Simulation summary

[MACE-MPA-0 (machine-learned potential)] trigonal Mo4Ru3Ni3 (space group P3m1, #156): lowest optical-branch frequency at the BZ center (negative for an imaginary mode) = -32.74 cm^-1
[PET-MAD-S 1.6 (machine-learned potential)] monoclinic HfZr2Pd4As4 (space group Pm, #6): lowest optical-branch frequency at the BZ center (negative for an imaginary mode) = 64.84 cm^-1
[PET-MAD-S 1.6 (machine-learned potential)] tetragonal PdAl3Bi3 (space group I4mm, #107): lowest optical-branch frequency at the BZ center (negative for an imaginary mode) = -28.51 cm^-1
[PET-OMat-S (machine-learned potential)] Mn2Co2Pd2GaAl (space group P-4m2): lowest optical-branch frequency at the BZ center (negative for an imaginary mode) = 89.32 cm^-1
[PET-OMat-S (machine-learned potential)] trigonal CsMnFeO6 (space group P-31m, #162) (remark: not the ground state): lowest optical-branch frequency at the BZ center (negative for an imaginary mode) = 32.78 cm^-1
[r2SCAN+D3(BJ)] monoclinic C10H2Cl2O2S2 (space group P21/c, #14), P = 4 GPa: lowest optical-branch frequency at the BZ center (negative for an imaginary mode) = 14.05 cm^-1
[MACE-MPA-0 (machine-learned potential)] orthorhombic AgBi2Sb (space group Pmmm, #47): lowest optical-branch frequency at the BZ center (negative for an imaginary mode) = -27.03 cm^-1
[PET-OMat-S (machine-learned potential)] YMnIn (space group C2/m): lowest optical-branch frequency at the BZ center (negative for an imaginary mode) = 67.67 cm^-1
[r2SCAN+D3(BJ)] triclinic C9H5N (space group P-1, #2), P = 2 GPa: lowest optical-branch frequency at the BZ center (negative for an imaginary mode) = 41.71 cm^-1
[PET-MAD-S 1.6 (machine-learned potential)] BaAu4Sb2 (space group R-3m): lowest optical-branch frequency at the BZ center (negative for an imaginary mode) = -31.23 cm^-1
[PET-OMat-S (machine-learned potential)] trigonal In2Al6As7P (space group P3m1, #156): lowest optical-branch frequency at the BZ center (negative for an imaginary mode) = 30.11 cm^-1
[r2SCAN] orthorhombic La4Au3Ag (space group Pmm2, #25): lowest optical-branch frequency at the BZ center (negative for an imaginary mode) = 19.90 cm^-1
[PET-OMat-S (machine-learned potential)] Ru2PdSi2 (space group P4/mbm): lowest optical-branch frequency at the BZ center (negative for an imaginary mode) = -39.44 cm^-1
[PBEsol] tetragonal Ba6Bi3O2 (space group I4/mmm, #139): lowest optical-branch frequency at the BZ center (negative for an imaginary mode) = 25.75 cm^-1
[SevenNet-0 (machine-learned potential)] tetragonal LaNiGa5 (space group P4/mmm, #123): lowest optical-branch frequency at the BZ center (negative for an imaginary mode) = 35.98 cm^-1
[HSE06] L12 TiPd3, -1.2% isotropic strain within the (111) plane: lowest optical-branch frequency at the BZ center (negative for an imaginary mode) = 125.8 cm^-1
[SevenNet-0 (machine-learned potential)] tetragonal Y6In2CN (space group P4/mmm, #123): lowest optical-branch frequency at the BZ center (negative for an imaginary mode) = 48.64 cm^-1
[vdW-DF-cx] rhombohedral RbBrF2 (space group R-3m, #166): lowest optical-branch frequency at the BZ center (negative for an imaginary mode) = 76.77 cm^-1
[AM05] tetragonal SrMgAuSi2 (space group I-4m2, #119): lowest optical-branch frequency at the BZ center (negative for an imaginary mode) = 93.51 cm^-1
[PBEsol] hexagonal Ti4InSiC2 (space group P-6m2, #187): lowest optical-branch frequency at the BZ center (negative for an imaginary mode) = 83.51 cm^-1
[PBEsol] orthorhombic NiAg4 (space group Immm, #71): lowest optical-branch frequency at the BZ center (negative for an imaginary mode) = 68.35 cm^-1
[PET-OMAD-S (machine-learned potential)] Mg4Au3Ga (space group R-3m): lowest optical-branch frequency at the BZ center (negative for an imaginary mode) = 46.24 cm^-1
[PET-OMAD-S (machine-learned potential)] trigonal ZrTa3Si2C6 (space group P3m1, #156): lowest optical-branch frequency at the BZ center (negative for an imaginary mode) = 50.50 cm^-1
[PET-OMAD-S (machine-learned potential)] monoclinic AlTeS (space group P21/c, #14): lowest optical-branch frequency at the BZ center (negative for an imaginary mode) = 34.73 cm^-1